| compound | symmetry | system | functional | remark | result | measured |
|---|---|---|---|---|---|---|
| InGaZnO4 | R3m | -2.4% uniaxial strain along [0001] | BLYP | - | V/N 12.5 Å3/atom | - |
| ordered Sn0.5Ge0.5O2 | Cmmm | +1.5% biaxial strain parallel to (010) | DFT (PBEsol) | doubtful: the gap is so narrow that the bands may be inverted | directionally averaged hole effective mass (harmonic mean) 1.403 m_e | - |
| ordered MgSe0.8Te0.2 | I-4m2 | - | PET-MAD-S 1.6 (machine-learned potential) | - | softest optical mode frequency at q = 0 (negative if unstable) 48.75 cm-1 | - |
| HgZn | P-6m2 | - | DFT (PBEsol) | doubtful | mean carrier speed at the Fermi energy 12.57 10⁵ m/s | - |
| GeTe | - | sheet, -1.5% biaxial strain in its plane | DFT (PBEsol) | - | directionally averaged hole effective mass (harmonic mean) 0.043 m_e; strain energy Es 4.423 meV/atom; average in-plane stress (tensile positive) -1.118 N/m | - |
| CsPbI3 | Pm-3m | on the lattice of CsPbBr3 | DFT (PBE) | - | directionally averaged hole effective mass (harmonic mean) 0.062 m_e | - |
| InS | - | free-standing 2D crystal | DFT (PBEsol) | - | E_vac − E_VBM 5.75 eV | - |
| NiAs-type CrTe | P63/mmc | +2% uniaxial strain along [11-20] | optB88-vdW | - | computed band gap 0.00 eV | unstrained CrTe (B8_1 (NiAs type), P63/mmc): band gap = 0 eV (metallic, no gap) |
| L12 Co3Nb | Pm-3m | - | PET-OMAD-S (machine-learned potential) | - | V/N 11.6 Å3/atom | - |
| CdHg2Te3 | C2 | under uniaxial strain of +3% in the [100] direction | MACE-MPA-0 (machine-learned potential) | - | V/N 33.8 Å3/atom | - |
| ReV2WZr2 | C2/m | [010]–[100] shear strain: +3% | PET-OMAD-S (machine-learned potential) | - | strain energy Es 2.189 meV/atom; shearing stress 1.445 GPa | - |
| Al10NbTi | P312 | - | DFT (PBEsol) | - | V/N 16.0 Å3/atom | - |
| Ba4Zr3SnO12 | P4/mmm | +1% biaxial strain in the (001) plane | rigid-ion Morse (force field) | - | V/N 14.8 Å3/atom | - |
| VWN2 | Amm2 | +3% uniaxial strain along [001] | DFT (PBEsol) | - | unit-cell parameter a 2.788 Å; length of lattice vector b 5.443 Å; c-axis lattice parameter 9.970 Å; D_calc 11.54 g/cc; mean NN distance 2.114 Å; shortest N–neighbor distance in the first coordination shell 2.102 Å | - |
| As5O9Rb3 | P31m | using the Cs3As5O9 cell parameters | DFT (PBE) | doubtful | directionally averaged hole effective mass (harmonic mean) 2.211 m_e | - |
| CdMn2Ni | P4/mmm | - | DFT (PBE) | - | D_calc 7.711 g/cc; mean NN distance 2.631 Å; unit-cell parameter a 2.962 Å; c-axis lattice parameter 6.896 Å; Cd-site bond length averaged over the 12 nearest neighbours 2.924 Å | - |